r2SCAN+rVV10 gives orthorhombic TlCuHfTe$_{2}$Se (space group Cmcm) an electrons per atom (filled shells, Te 5s) of 1.7, a band centre from the valence band top (filled shells, Te 5s) of -11.51 eV, an electrons per atom (filled shells, Te 5p) of 4.5, a band centre from the valence band top (filled shells, Te 5p) of -2.95 eV, an electrons per atom (filled shells, Se 4p) of 4.7 and a band centre from the valence band top (filled shells, Se 4p) of -3.82 eV.